{"formula": "NO adsorbed on the (111) surface of Ir precovered with 2.5 Me-amd per nm²", "case": "1.61 nm² cell, Me-amd: N,N'-dimethylacetamidinate", "xc": "rev-vdW-DF2", "shortest N–Ir bond length between adsorbate and surface [Å]": 2.06, "nitrogen–oxygen bond length in the adsorbate [Å]": 1.24}
{"formula": "Ge(111) with 100% of its topmost atoms present as Ge–H (one H each)", "case": "band of the antisymmetric deformation of CH3 bonded to Si (6 modes per cell) at the reacting site after the step Ge-H* + SiMe3(NMe2) → Ge-SiMe3* + HNMe2, 1.2 nm² cell", "xc": "r²SCAN+rVV10", "remark": "the product may have lower forms", "harmonic band position averaged over modes with intensities as weights [1/cm]": 1449, "harmonic wavenumber with deuterium substituted for hydrogen [1/cm]": 1045}